crystal & space group & theory & remark & ΔE_mix vs. Pnma Bi2Se3 and Pnma As2Se3 [meV per atom] \\
\hline
Bi3As5Se12 & Pm & PBEsol & doubtful: the cell and its end members may not have kept one structure & 28.02 \\